HSE predicts that sodium tantalate (No. 38) has a theoretical lowest direct bandgap of 4.573 eV. Experiment gives NaTaO3 (orthorhombic perovskite, Pnma) a band gap of 4.0 eV. GGA-PBE predicts that ZnGeN2 (P21/c) (+1% uniaxial strain along [100]) has a cell parameter a of 5.610 Å, a lattice parameter b of 6.432 Å, a lattice constant c of 5.520 Å, a mass per unit volume of 5.537 g/cm³, a mean distance to the closest neighbouring atom of 1.911 Å and a distance from zinc to the closest atom in its first coordination shell of 2.006 Å.